formula	space group	case	theory	remark	result
W	Im3̄m, no. 229	ordered alloy with Ge substituting for 1 of 16 W atoms, W₁₅Ge (Pm-3m), neutral cell, [100] uniaxial tension with lateral and shear stresses relaxed	RPBE	not checked against measurements; earlier instabilities weren't tested	theoretical tensile strength, taken at the first true-stress peak 21.7 GPa; engineering strain corresponding to the ideal tensile strength 13.8 %; ideal tensile strength change (σ_alloy − σ_host)/σ_host -20.6 %
MgF₂	P4₂/mnm, no. 136	rutile-type, pulled along [100] with all other stress components at zero	HSE06 on r2SCAN geometries	the same calculation in r2SCAN missed its lab check	ideal strength in tension, estimated at the strain where the r2SCAN stress peaks 15.5 GPa
BAs	F-43m	in tension along [211], other stresses relaxed	GGA-PBEsol	the same calculation in r2SCAN missed its lab check	theoretical tensile strength, taken at the first true-stress peak 30.7 GPa
Ni segregated to a substitutional site at the Σ5 (310)[001] STGB in fcc Cu	-	boundary decorated with one Ni atom per 0.20 nm², elongated along its normal at 0 K with the cross-section held fixed, bicrystal cell of 40 sites, smallest width 3.6 Å, interboundary distance 12 Å	RPBE	not checked against measurements; the boundary hardly binds this guest, so it's unlikely to reach this coverage; usually a few % past an instability	ideal tensile strength (ITS, max. normal stress) 12.7 GPa
bcc Mo (perfect crystal)	-	T = 0 K, uniaxial strain along the (431) normal, lateral lattice fixed and shear held at zero, smallest cell, slip excluded	RPBE	not checked against measurements	ideal tensile strength (ITS, max. normal stress) 40.0 GPa
SiO₂	P4₂/mnm, no. 136	rutile-type, pulled along [100] with all other stress components at zero	HSE06 on r2SCAN geometries	the same calculation in r2SCAN missed its lab check; in r2SCAN an instability sets in before the peak	ideal strength in tension, estimated at the strain where the r2SCAN stress peaks 35.7 GPa